DFT results

At the HSE06+D3(BJ) level, a N-on-Te substitution in V2Te (P4/nmm) (1 in 8) shows a substitution energy of -0.95 eV. According to HISS, the (010) face of barium azide (P21/m) (6.5 Å film) has a computed smallest valence-to-conduction band gap at the same k-point of 5.419 eV. According to LDA (VWN), Fe substituting for Hf in HfO2 (P42/nmc) (25% Fe) has a computed energy separation between the highest filled and lowest empty states of 0.406 eV. According to DFT-HSE06, a Hg-on-Na substitution (site 2 of 2) in Na2SrSnI6 (R3) (1 in 6) has a computed maximum bandgap in the neighbourhood of the Fermi energy of 1.764 eV, a computed energy separation between the highest filled and lowest empty states of 0.673 eV, a total magnetic moment per cell of 1 μ_B and a highest spin magnetic moment among all atomic sites of 0.432 μ_B.